Simulation summary

| Compound | Case | Functional | Remark | ΔBE(Zn 2p3/2) vs. the substrate peak [eV] | ΔBE_initial(Zn 2p3/2) vs. substrate peak [eV] | Final-state (screening) contribution to the Zn 2p3/2 binding energy shift from the substrate line [eV] |
|---|---|---|---|---|---|---|
| amorphous InGaZnO₄ surface at a coverage of 6.9 OH per nm² | surface Zn atom (bonded to 4 O; 2.5 Å below the adsorbate-free surface's top heavy atom) beside the adsorbed product of the step O-H* + AlMe3 → O-AlMe2* + CH4, surface coverage 0.86 nm⁻² | r2SCAN ΔSCF on r2SCAN+rVV10 geometries | its lab check passed, but had no case like this; one small patch, and a learned potential made the glass; the surface is metastable, as it has a lower form; the product may have lower forms | 0.16 | -0.06 | 0.22 |